DFT results

Task: estimate the r²SCAN-D4//PBE0-D3(BJ) result for the gas-phase reaction Mo(OtBu)6 → Mo(OtBu)5 + OtBu (remark: not checked against measurements).
Answer: bond dissociation energy at 298 K (as an enthalpy) 220.8 kJ mol⁻¹

Q: What does ωB97M(2)//PBE0-D3(BJ) give for the gas-phase reaction SbMe2(OMe) → SbMe2 + OMe (remark: not checked against measurements)?
A: The bond dissociation energy at 298 K (as an enthalpy) is 295.5 kJ mol⁻¹.

Q: What does PBE0-D3(BJ) give for the gas-phase reaction ScCl2(OEt) → ScCl2 + OEt (remark: not checked against measurements)?
A: The bond dissociation energy at 298 K (as an enthalpy) is 468.1 kJ mol⁻¹ and the molar reaction entropy Δ_rS_m at 298 K and 1 bar is 164 J/(mol K).

Q: What does ωB97M-V//PBE0-D3(BJ) give for the gas-phase reaction V(iBu)4 → V(iBu)3 + iBu?
A: The bond dissociation energy at 298 K (as an enthalpy) is 180.9 kJ mol⁻¹, the Gibbs energy change on reaction at 298 K and 1 bar is 123 kJ mol⁻¹, the Gibbs energy change on reaction at 500 K and 1 bar is 81 kJ mol⁻¹ and the Gibbs energy change on reaction at 700 K and 1 bar is 39 kJ mol⁻¹.